DFT results

Calculations on Cr₅Al₄Si (space group P4/mmm) with DFT (PBEsol) yield a density of states within about 0.2 eV of the Fermi level of 0.782 states/eV per atom, a spin polarisation near the Fermi level of -2.67 %, a shear modulus (Hill average) of 90.55 GPa, a Young's modulus (Hill average) of 224.1 GPa, an elastic constant C11 of 219.2 GPa and an elastic constant C12 of 114.3 GPa.